When fluorinated rutile SnO2(110), with 4.7 terminal F and 4.7 bridging F per nm², after replacing 4.7 O per nm² by 2 F each (1.29 nm² cell) is calculated with RPBE//r2SCAN+rVV10 (remark: a rebuilt layer, which a real surface needn't reach; sensitive to the slab's thickness), the ΔV_vac relative to the unmodified surface, referenced to the bulk-like potential in the slab interior is 0.68 eV.

When a short-circuited Pt(111)/wurtzite Al0.86Sc0.14N(0001)/Pt(111) capacitor (8 cation planes thick, ordered alloy with zigzag chains of the rarer cation, fcc Pt strained to fit the film, abrupt single-domain model, at the interface that the polarization points toward) is calculated with r2SCAN+rVV10 (remark: not checked against measurements), the surface density of contacts between the film's Al and the electrode's Pt is 16.4 per nm², the minimum d(Al–Pt) across the interface (film Al, electrode Pt) is 2.48 angstrom, the average Al–Pt contact length (Al in the film, Pt in the electrode) is 2.71 angstrom, the surface density of contacts between the film's Sc and the electrode's Pt is 4.9 per nm², the minimum d(Sc–Pt) across the interface (film Sc, electrode Pt) is 2.72 angstrom and the average Sc–Pt contact length (Sc in the film, Pt in the electrode) is 2.89 angstrom.

When the reaction Al(CH3)2Br* → Al(CH3)2* + Br* on Al-terminated Al3Ta(110) is calculated with r2SCAN+rVV10//rev-vdW-DF2 (remark: the same calculation in rev-vdW-DF2 missed its lab check; the top lies below the separated reactants or products), the forward barrier Ea,fwd, referenced to the adsorbed reactant is 0.41 eV and the transition-state energy relative to the gas-phase reactant is -1.32 eV.

We ran r2SCAN+rVV10 on the reaction [C4H9S]* + MoO2Cl2 → Cl* + [C4H9S]MoO2Cl at a full inhibitor layer of butanethiol (bound by BuSH → C4H9S* + ½ H2; 6.1 per nm²) on clean (111) surface of copper (1.48 nm² cell) (remark: not checked against measurements) and found that its net reaction energy with reactants and products at infinite separation is 0.74 eV.

We ran harmonic transition-state theory on optB88-vdW//rev-vdW-DF2 on the decomposition SiF3CH3* → SiF2CH3* + F* over MnP-structured RhSi (011), Si termination, axes b < a < c (remark: the same calculation in rev-vdW-DF2 missed its lab check on barriers) and found that its log10 of the forward rate constant in s⁻¹ at 200 °C is 3.6, its log10 of the forward rate constant in s⁻¹ at 300 °C is 5.0, its log10 of the forward rate constant in s⁻¹ at 400 °C is 6.0, its log10(k_rev/s⁻¹) at 300 °C, per site at unit coverages is 0.3 and its log10 of the reactive sticking coefficient at 300 °C is -7.1.

We ran r2SCAN+rVV10 on Si-doped monoclinic HfO2 (P21/c) with 3.12% of cation sites substituted (stress-free, one quasi-random Hf31SiO64 cell) and found that its unit-cell angle β is 99.2 degrees and its volume per cation site is 34.17 Å³.

When Al(acac)(CH3)2* on Mo(110) (acac: acetylacetonate) is calculated with optB88-vdW//rev-vdW-DF2 (remark: the same calculation in rev-vdW-DF2 missed its lab check on binding energies; some starts fell apart, so it may be short-lived), the harmonic ΔG_ads at 200 °C, 10 Pa is -1.36 eV, the harmonic ΔG_ads at 300 °C, 10 Pa is -1.02 eV and the harmonic ΔG_ads at 400 °C, 10 Pa is -0.69 eV.

When the CF3⁻ + SbCl2 fragmentation channel in DEA to gaseous Sb(CF3)Cl2 is calculated with CCSD(T)//ωB97X-D3(BJ) (remark: not checked against measurements), the thermodynamic threshold (T = 0 K) is 0.52 eV.